Task: estimate the r2SCAN ΔSCF on r2SCAN+rVV10 geometries result for an N atom (in a molecule with no bond to the surface; bonded to 2 H and C; accepting an H bond from O) of intact adsorbed (3-aminopropyl)triethoxysilane on hydroxyl-terminated α-Al₂O₃(0001) at a bridging OH coverage of 15.3 nm⁻² (surface coverage 0.73 nm⁻²) (remark: its lab check passed, but had no case like this).
Answer: N 1s BE (vs. E_vac of the adsorbate-free surface, one-point calibration to experiment) 403.86 eV

Task: estimate the PBEsol ΔSCF on r2SCAN+rVV10 geometries result for an N atom (in a molecule with no bond to the surface; bonded to 3 C; accepting an H bond from O) of intact adsorbed NMe3 on Si(100)-(2×1) with every dimer capped by one OH and one H, the OH groups aligned on one side of the row (surface coverage 0.85 nm⁻²) (remark: the surface is metastable, as it has a lower form).
Answer: N 1s BE (vs. E_vac of the adsorbate-free surface, one-point calibration to experiment) 404.67 eV

Task: estimate the r2SCAN ΔSCF on r2SCAN+rVV10 geometries result for a surface N atom (bonded to 3 Si; 2.0 Å below the adsorbate-free surface's top heavy atom; N-Si 1.75 to 1.77 Å; one of 2 alike) beside intact adsorbed SiMe3(NMe2) on bare β-Si3N4(10-10) (coverage 0.76 per nm²) (remark: its lab check passed, but had no case like this; a bond of the surface opens).
Answer: N 1s BE (vs. E_vac of the adsorbate-free surface, one-point calibration to experiment) 403.23 eV, N 1s chemical shift referenced to the substrate's own N 1s line -0.28 eV, initial-state N 1s chemical shift referenced to the substrate signal -0.08 eV and N 1s core-level shift from the substrate line (final-state part only) -0.20 eV

Task: estimate the r2SCAN ΔSCF on r2SCAN+rVV10 geometries result for an N atom (bonded to N, and to Hf of the surface) of intact adsorbed N2 on fluorinated monoclinic HfO2(001), with 7.6 bridging F per nm² (coverage 0.95 per nm²) (remark: its lab check passed, but had no case like this; one of several forms of this termination; the surface is metastable, as it has a lower form; less sure, as electrons probably drifted into a level that the hole pulls down).
Answer: N 1s BE (vs. E_vac of the adsorbate-free surface, one-point calibration to experiment) 409.02 eV

Q: What does r2SCAN ΔSCF on r2SCAN+rVV10 geometries give for a surface N atom (bonded to H and 3 Ga; level with the adsorbate-free surface's top heavy atom) beside reacted H2O (split into OH (on Ga) and H (on N)) on clean (10-10) surface of GaN (surface coverage 1.01 nm⁻²) (remark: its lab check passed, but had no case like this; other products may be lower)?
A: The N 1s BE (vs. E_vac of the adsorbate-free surface, one-point calibration to experiment) is 402.70 eV, the N 1s chemical shift referenced to the substrate's own N 1s line is 0.91 eV, the initial-state N 1s chemical shift referenced to the substrate signal is 0.13 eV and the N 1s core-level shift from the substrate line (final-state part only) is 0.78 eV.

Task: estimate the r2SCAN ΔSCF on r2SCAN+rVV10 geometries result for an N atom (in C11H25HfN3; bonded to H, 2 C and Hf) of reacted HfCp(NMe2)3 (turned into C11H25HfN3 (with H2 from the slab, on O)) on hydroxylated β-Ga2O3(010), with 5.8 terminal OH and 5.8 bridging OH per nm² (coverage 0.73 per nm²) (remark: its lab check passed, but had no case like this; other products may be lower).
Answer: N 1s BE (vs. E_vac of the adsorbate-free surface, one-point calibration to experiment) 405.64 eV

Q: What does r2SCAN ΔSCF on r2SCAN+rVV10 geometries give for an N atom (in a molecule with no bond to the surface; bonded to H and 2 C; accepting an H bond from O) of intact adsorbed HNEt2 on hydroxylated α-cristobalite SiO₂(101) (single silanols, 4.9 OH/nm²) (surface coverage 0.61 nm⁻²) (remark: its lab check passed, but had no case like this; at best metastable, as a reacted form is lower)?
A: The N 1s BE (vs. E_vac of the adsorbate-free surface, one-point calibration to experiment) is 405.21 eV.

Task: estimate the PBEsol ΔSCF on r2SCAN+rVV10 geometries result for a surface N atom (bonded to 5 Ti, and to C of the adsorbate; level with the adsorbate-free surface's top heavy atom) beside intact adsorbed CF2 on clean (100) surface of TiN (surface coverage 0.86 nm⁻²) (remark: its lab check passed, but had no case like this).
Answer: EB(N 1s) (EF = 0, calibrated to one experimental line) 398.07 eV and N 1s chemical shift referenced to the substrate's own N 1s line 0.63 eV